Computed values

At the r2SCAN+rVV10 shifted to the HSE06 gap level, GaCsBr₄ (Pnma, #62) shows a n_∞ of 1.75, a high-frequency dielectric constant of 3.08, a refractive index at 589 nm of 1.79, a long-wavelength birefringence of 0.015, a 589 nm birefringence of 0.016 and an Abbe number of 32. According to r2SCAN shifted to the HSE06 gap, ZrK₂F₆ (Cmcm, #63) has a n_∞ of 1.50, a high-frequency dielectric constant of 2.25, a refractive index at 589 nm of 1.51, a long-wavelength birefringence of 0.021, a 589 nm birefringence of 0.022 and an Abbe number of 90. Measurements on ZrK2F6 (monoclinic, C2/c) find a refractive index of 1.465 (at 589 nm, single value listed for a biaxial crystal). At the r2SCAN shifted to the HSE06 gap level, Nb₂YO₅N (P1, #1) shows a n_∞ of 2.32, a high-frequency dielectric constant of 5.38, a refractive index at 589 nm of 2.41, a long-wavelength birefringence of 0.185, a 589 nm birefringence of 0.218 and an Abbe number of 21. At the r2SCAN+rVV10 shifted to the HSE06 gap level, Pu₂AgRb₃S₆ (C2/m, #12) shows a n_∞ of 2.48, a high-frequency dielectric constant of 6.17, a refractive index at 589 nm of 2.28, a long-wavelength birefringence of 0.467, a 589 nm birefringence of 0.393 and a direct optical absorption onset E_onset at 1 μm⁻¹ of 1.44 eV. At the r2SCAN shifted to the HSE06 gap level, Rb2CdCr2O8·2H2O (P-1) shows a n_∞ of 1.84, a high-frequency dielectric constant of 3.39, a refractive index at 589 nm of 1.90, a long-wavelength birefringence of 0.045, a 589 nm birefringence of 0.051 and an Abbe number of 20. At the r2SCAN shifted to the HSE06 gap level, KF4 (P4/mbm) shows a n_∞ of 1.63, a high-frequency dielectric constant of 2.66, a refractive index at 589 nm of 1.69, a long-wavelength birefringence of 0.383, a 589 nm birefringence of 0.456 and an Abbe number of 14. According to r2SCAN shifted to the HSE06 gap, Hg₂NaCs₃H₈ (P3̄m1, #164) has a n_∞ of 1.84, a high-frequency dielectric constant of 3.40, a refractive index at 589 nm of 1.91, a long-wavelength birefringence of 0.006, a 589 nm birefringence of 0.010 and an Abbe number of 18. At the r2SCAN+U shifted to the HSE06 gap level, CaVSi2O6 (C2/c) shows a n_∞ of 1.75, a high-frequency dielectric constant of 3.06, a refractive index at 589 nm of 1.77, a long-wavelength birefringence of 0.037, a 589 nm birefringence of 0.040 and an Abbe number of 49.